Simulation summary

Crystal & Space group & Case & Method & Remark & Trap level E_t − E_v (2+/+) [eV] & Trap depth E_c − E_t (2+/+) [eV] \\
\hline
carbon (C) & Fd-3m & tellurium at a substitutional site (TeC) & hybrid DFT (HSE06) & the host's gap may be too narrow & 3.14 & 2.15 \\